Calculated properties

PBE0-D3(BJ)/SMD//B3LYP-D4 predicts that the reaction of H$_{3}$PO$_{4}$ with the Si native oxide cluster model Si(OSiH$_{3}$)$_{3}$-H in water, breaking the Si–H bond (3 further explicit waters, etchant at 1 mol/L, associative path) (remark: this method missed its lab check; in ωB97M-V/SMD it lies below a neighboring minimum, so is no barrier from that side) has a Gibbs energy of the first transition state relative to the separated reactants (Si-O forms and H transfer, 25 °C) of 60.7 kJ/mol. DD-r2SCAN gives Cl incorporated on the As sublattice (Cl$_{As}$) in zinc-blende GaAs (in its lowest form at each charge) a relaxation volume (charge +2, Fermi level at the valence band top) of 12.1 Å³, a relaxation volume (charge +2, Fermi level at the conduction band bottom) of 48.6 Å³, a slope of the formation energy with tensile biaxial strain in the (001) plane (charge +2, Fermi level at the valence band top) of -65 meV/% and a slope of the formation energy with tensile strain under uniaxial stress along [110] (charge +2, Fermi level at the valence band top) of -32 meV/%. rev-vdW-DF2//r2SCAN+rVV10 gives C5Me5H adsorbed on α-cristobalite SiO2(101) with 4.9 single silanols per nm² (coverage 0.61 per nm², intact) (remark: the same calculation in r2SCAN+rVV10 missed its lab check) an adsorption energy (negative if bound) of -0.79 eV. LAK on r2SCAN geometries gives an O atom (bonded to 3 In and 1 Zn; 3.05 Å from the defect) at interstitial H (charge +1; as a hydroxyl; nearest metals In at 2.6 Å, In at 2.7 Å, Zn at 2.8 Å, Zn at 3.0 Å and In at 3.1 Å) in amorphous InGaZnO4 of low density (5.53 g/cm³) (remark: such values missed their lab check; a learned potential made the glass) a quadrupole coupling C_Q of ¹⁷O of -1.82 MHz.